Calculated properties

β-gallia, titanium atom occupying a gallium lattice site adjacent to a calcium atom occupying a gallium lattice site, in its lowest form at each charge by HSEsol (remark: not checked against measurements) -> minimum principal component of the elastic dipole tensor for q = 0 (positive = expansive) 13.0 eV, intermediate eigenvalue of the elastic dipole tensor in charge state 0 (positive for lattice expansion) 14.8 eV, largest eigenvalue of the defect force-dipole tensor at charge 0 (positive when the defect expands the lattice) 17.9 eV
amorphous In-Ga-O with In:Ga = 1:2, O atom (bonded to 2 In and 2 Ga; 2.85 Å from the defect) at interstitial H (charge -1; as H on metal; nearest metals Ga at 1.7 Å, Ga at 1.9 Å, In at 3.3 Å, Ga at 3.4 Å and Ga at 3.4 Å) by LAK on r2SCAN geometries (remark: such values missed their lab check; a learned potential made the glass; usually not the lowest form at this charge) -> NQCC C_Q for ¹⁷O -2.97 MHz
monoclinic hafnium dioxide (P21/c, No. 14), niobium atom occupying a hafnium lattice site adjacent to an indium atom occupying a hafnium lattice site, net spin 0 μB at charge 0 and 1 μB at charge -1 by HSE06 + one-dimensional multiphonon theory (remark: such values missed their lab check badly, and real capture can be far faster) -> direct MPE electron capture cross section at 300 K (initial charge 0) 5.2e-16 cm², direct MPE electron capture cross section at 150 K (initial charge 0) 4.9e-16 cm², direct MPE electron capture cross section at 450 K (initial charge 0) 7.1e-16 cm², electron trapping coefficient at 300 K via direct multiphonon emission, trap charge state 0 prior to capture 4.9e-09 cm³/s, activation energy of the electron capture cross-section near 300 K, charge state 0 0.01 eV
Mn replacing Ni at the coincidence interface joining the Si-terminated (111) face of NiSi2 to the Ti-terminated (111) face of TiN, one solute atom per 0.88 nm², matched at 7:12 surface cells, rotated by 10.9°, TiN strained by -2.8% and -2.8% by GGA-PBEsol (remark: the same calculation in r2SCAN missed its lab check; an idealized interface, with no sites tried inside the TiN; the conductor would break within itself first) -> free-surface minus interface segregation energy per solute atom (Rice-Wang, negative = embrittling), with the solute on the TiN fracture surface 3.49 eV
B-Nb2O5 (C2/c), Ir on Nb's site, with the pure elements as reservoirs by rev-vdW-DF2 with HSE06 band edges (remark: not checked against measurements) -> defect formation energy at mid-gap 7.96 eV, preferred defect charge q with the electron chemical potential at mid-gap 0.00 e
sulfur interstitial in the subsurface region of Al3Ti(110) (Al-terminated), 1.4 S atoms/nm², most stable site 2.15 to 5 Å deep by r2SCAN+rVV10 on rescaled rev-vdW-DF2 geometries (remark: the same calculation in rev-vdW-DF2 missed its lab check on pure metals; metastable, as a structure with a displaced host atom lies over 1 eV lower) -> ΔE_abs of S vs. gas-phase H2S − H2 (negative = exothermic) 2.09 eV, ΔE relative to on-surface S 4.19 eV
Si dangling bond (backed by two O and one Si) with added CH3 near the interface of SiO2 on Si(001) (model 2), 0.9 Å into the amorphous SiO2 from interface 1 by HISS (remark: one site in one model; the defect moves or rebonds away from this site; the site was built around H, so may be tight; a lower structure may be missing; its depth differs with its charge; not checked against measurements) -> binding energy of CH3 (positive for bound) referenced to the free CH3 radical, EF at the valence-band maximum of Si 1.51 eV, CH3 binding energy vs. the free radical, positive when bound, EF at Si mid-gap 2.21 eV, passivation energy relative to a free CH3 radical (positive for binding), EF at the conduction-band edge of Si 2.91 eV
P substituted at the Zr position in non-crystalline Ru50Zr50, mean over sites by RPBE on r2SCAN geometries (remark: not checked against measurements; a learned potential made the glass; only 1 site gave a value) -> substitutional energy with respect to bulk phosphorus and bulk zirconium 0.32 eV
oxidative addition reaction Mo(C6H6)(CO)2 + CH3CH2I → Mo(C2H5)(C6H6)I(CO)2 in the gas phase by transition-state theory with Eckart tunneling on ωB97M-V//ωB97X-D3(BJ) (remark: this method missed its lab check on rates; may be far slower at low pressure; backside and radical paths weren't searched) -> log10 k_HPL at 100 °C (k in cm³/molecule/s) -19.9, log10 k_HPL at 200 °C (k in cm³/molecule/s) -19.0, log10 k_HPL at 300 °C (k in cm³/molecule/s) -18.3, log10 k_HPL at 400 °C (k in cm³/molecule/s) -17.9
SiH3N(CH3)2* scission to SiH2N(CH3)2* + H* on Si-terminated PtSi (011) (axis convention b < a < c) precovered by 6.3 Cl nm⁻², 1.58 nm² cell by harmonic transition-state theory on optB88-vdW//rev-vdW-DF2 (remark: the same calculation in rev-vdW-DF2 missed its lab check on clean surfaces' barriers; may be too fast, as any rise to the separated fragments isn't counted) -> log10 of the forward rate coefficient in s⁻¹ at 200 °C -0.4, log10 of the forward rate coefficient in s⁻¹ at 300 °C 1.4, log10 of the forward rate coefficient in s⁻¹ at 400 °C 2.7, log10 of the reactive uptake coefficient at 300 °C, excluding site blocking by the layer -11.1
oxygen-vacancy–chlorine complex near the interface of Al2SiO5-capped GaN(0001), 0.8 Å into the amorphous Al2SiO5 from interface 1, the Ga face, (0001), of GaN against Al2SiO5 by HSE06 hybrid DFT (remark: one site in one model) -> net magnetic moment (spin only) in charge state +1 0.00 Bohr magnetons, distance from the Cl atom to its nearest bonded neighbor, Ga, in the +1 charge state 2.177 Å, net atomic charge on the Cl atom from IAO population analysis, charge state +1 -0.08 e
α-aluminium oxide, tantalum atom occupying an aluminum lattice site, neutral, 2 unpaired electrons, averaged over directions by HSE06 (partly with r2SCAN force constants) + T-matrix and Boltzmann transport (remark: the same calculation in r2SCAN missed its lab check; leaves out scattering by the defect's spin or reorientation; may not be converged in the phonon mesh; the force constants are rough) -> lattice thermal conductivity at 300 K for a defect concentration of 1 × 10¹⁷ cm⁻³ 37.3 W/m·K, κ_lat(300 K) at a defect concentration of 1×10¹⁸ cm⁻³ 36.9 W/m·K, phononic thermal conductivity at 300 K with 1 × 10¹⁹ defects per cubic centimetre 34.0 W/m·K, phonon thermal conductivity at 300 K and a defect density of 1 × 10²⁰ cm⁻³ 23.8 W/m·K, lattice thermal conductivity at 300 K for a defect concentration of 1 × 10²¹ cm⁻³ 9.90 W/m·K